Simulation summary

Calculations on a substitutional beryllium impurity at the boron site in dolomite-type B2MgO6Sn with r²SCAN with HSE06 band edges yield a zero phonon line (electron capture at charge 0) of 3.85 eV, a relaxation energy (electron capture at charge 0) of 1.21 eV, a mean phonon energy (electron capture at charge 0) of 80 meV, a lower bound on the Huang Rhys factor (electron capture at charge 0) of 15.1, a classical barrier to nonradiative capture (electron capture at charge 0) of 1.44 eV and an emission peak if radiative (electron capture at charge 0) of 2.64 eV.